Calculated properties

We ran harmonic transition-state theory on RPBE//rev-vdW-DF2 on *CF2O → *CFO + *F over W(110) (remark: the saddle is mainly another motion than the bond's breaking) and found that its 200 °C forward rate constant, log10(k/s⁻¹) is 11.0, its 300 °C forward rate constant, log10(k/s⁻¹) is 11.2, its 400 °C forward rate constant, log10(k/s⁻¹) is 11.3, its log10 of the reverse reaction rate per site in s⁻¹ at unit coverages and 300 °C is -5.3 and its log10 of the probability of reaction per surface impingement from the gas at 300 °C is -2.2.

We ran harmonic transition-state theory on rev-vdW-DF2 on *CH2CHCHC → *CHCHCHC + *H over Ru(10-11) (remark: this method missed its lab check on barriers) and found that its 200 °C forward rate constant, log10(k/s⁻¹) is 10.1, its 300 °C forward rate constant, log10(k/s⁻¹) is 10.7, its 400 °C forward rate constant, log10(k/s⁻¹) is 11.1 and its log10 of the reverse reaction rate per site in s⁻¹ at unit coverages and 300 °C is 5.7.